First-principles data

Q: What does LDA give for hexagonal SrHgSi (space group P63/mmc, no. 194) (uniaxially strained by +2.4% along [0001])?
A: The energy relative to the unstrained structure is 1.792 meV per atom.

Q: What does OFR2 give for Ga2AlPAs2 (space group P3m1) (+0.75% biaxial strain in the (0001) plane)?
A: The energy relative to the unstrained structure is 1.863 meV per atom and the average in-plane normal stress (+ tensile, − compressive) is 1.107 GPa.

Q: What does PBEsol give for γ-TeO2 (space group P212121, no. 19) (uniaxially strained by -3.6% along [100])?
A: The energy relative to the unstrained structure is 3.030 meV per atom and the uniaxial normal stress (compression negative) is -1.763 GPa.

Q: What does PBEsol give for Ga2NAs (space group P-4m2) (+3% shear strain between [110] and [001])?
A: The energy relative to the unstrained structure is 3.019 meV per atom and the shear stress component is 1.976 GPa.

Q: What does PET-MAD-S 1.6 (machine-learned potential) give for orthorhombic YBi3O4Se2 (space group Amm2, no. 38) (under biaxial strain of -0.5% in the (001) plane)?
A: The energy relative to the unstrained structure is 0.614 meV per atom and the average in-plane normal stress (+ tensile, − compressive) is -1.079 GPa.

Task: estimate the mBEEF result for BeZnSTe (space group R3m) (+0.8% uniaxial strain along [0001]).
Answer: energy relative to the unstrained structure 0.692 meV per atom and uniaxial normal stress (compression negative) 1.077 GPa

Q: What does PET-OMat-S+D3(BJ) (machine-learned potential) give for rhombohedral ordered In0.6Al0.4P0.4As0.6 (space group R3m, no. 160) (under biaxial strain of +1% in the (0001) plane)?
A: The energy relative to the unstrained structure is 2.017 meV per atom and the average in-plane normal stress (+ tensile, − compressive) is 1.292 GPa.

Q: What does r2SCAN give for rhombohedral ordered In0.5Ga0.5N (space group R-3m, no. 166) (under biaxial strain of +1.6% in the (10-10) plane)?
A: The energy relative to the unstrained structure is 6.153 meV per atom and the average in-plane normal stress (+ tensile, − compressive) is 5.617 GPa.

Task: estimate the PBEsol result for Mg3ZnO4 (space group Pmm2) (+3% biaxial strain in the (001) plane, other dimensions held).
Answer: energy relative to the unstrained structure 17.20 meV per atom and average in-plane normal stress (+ tensile, − compressive) 8.062 GPa

Task: estimate the MACE-MPA-0 (machine-learned potential) result for tetragonal ordered Si0.25Ge0.75O2 (space group P-4, no. 81) (under biaxial strain of +2.4% in the (001) plane).
Answer: energy relative to the unstrained structure 2.414 meV per atom and average in-plane normal stress (+ tensile, − compressive) 0.978 GPa

Task: estimate the PET-OMat-S (machine-learned potential) result for cubic Laves phase NbCr2 (uniaxially strained by +0.8% along [001]).
Answer: energy relative to the unstrained structure 0.399 meV per atom and uniaxial normal stress (compression negative) 1.200 GPa

Q: What does HSE06 give for epsilon-Ag3Sn (uniaxially strained by -0.75% along [010])?
A: The energy relative to the unstrained structure is 0.267 meV per atom and the uniaxial normal stress (compression negative) is -0.654 GPa.